- Mo₄RbO₁₂ [C2/m]: r2SCAN+rVV10 net moment 0.00 μB/atom
- ReSr₂CsO₆ [P4/n]: r2SCAN net moment 0.00 μB/atom
- V₃Fe₃O₁₀ [P1̄]: r2SCAN+U net moment 0.69 μB/atom
- TiFeO₃ [Cc]: r2SCANh net moment 0.00 μB/atom